Calculated properties

formula, symmetry, system, theory, remark, result
MgZr₂N₃, "P3̄m1, no. 164", (011̄3) surface, r²SCAN, -, surface energy γ 1.57 J/m2
LiPbZrVO₆, "R3, no. 146", -, HSE, -, calculated Eg^dir 2.96 eV
PaOs₃B, "Pm3̄m, no. 221", (110) surface, r2SCAN+rVV10, -, surface energy γ 3.10 J/m2
Bi3SnO7, C2221, -, "r2SCAN with the gap of HSE06, with independent particles", -, extinction coefficient κ of the film at a wavelength of 365 nm 0.26; 365 nm refractive index (RI) of the film 2.51
Sc₅HfTi₂N₈, "P2/m, no. 10", -, "r2SCAN, from the optical spectrum", -, free-carrier plasma frequency ωp 4.34 eV
Si₁₅As₁₁, "P2/m, no. 10", -, r²SCAN, -, calculated density 3.17 g/cm3; signed distance to the hull of all other phases (positive above) 29 meV atom⁻¹; atomization energy per atom 3.98 eV/atom
BiGaO₃, "R3c, no. 161", -, r²SCAN, -, optical dielectric constant 5.51; min. optical phonon freq. (Γ point) 81 1/cm; wavenumber of the highest vibrational mode at the Brillouin zone center with TO–LO splitting 690 1/cm; average frequency ω_avg of the polar lattice vibrations 135 1/cm
MgZr₂, "R3̄m, no. 166", -, r²SCAN, -, shear elastic modulus 45 GPa; Young's modulus 112 GPa
GaBi, "P4/nmm, no. 129", -, r2SCAN+rVV10, -, magnetic moment 0.00 μB per atom
Sn5TeS4, Cc, (010) surface, r²SCAN, -, valence band maximum below the vacuum level 4.90 eV
Pt₅Zn₄Ga, "Cmmm, no. 65", (511) surface, r2SCAN+rVV10, -, surface energy γ 1.65 J/m2
Bi₂HfTiO₇, "Imma, no. 74", -, HSE, -, calculated Eg^dir 3.82 eV; calculated Eg (with SOC) 3.17 eV; calculated density 8.72 g/cm3; signed distance to the hull of all other phases (positive above) 70 meV atom⁻¹
La₂Si₂O₇, "Pnma, no. 62", (100) surface, r²SCAN, -, valence band maximum below the vacuum level 6.95 eV
Ti3AlO, Pm-3m, -, r²SCAN, the magnetic order is undecided, maximum local magnetic moment 0.28 μB; magnetic polarization J 0.24 T; Fermi-level spin polarization magnitude 31 %; energy of the lowest non-ferromagnetic order relative to the ferromagnetic state 2.2 meV per magnetic atom
LaPdAs, "P6₃/mmc, no. 194", (112̄4) surface, r²SCAN, -, surface energy γ 1.03 J/m2
Co₃RhSi₈, "Pm3̄m, no. 221", -, r²SCAN, -, incompressibility 196 GPa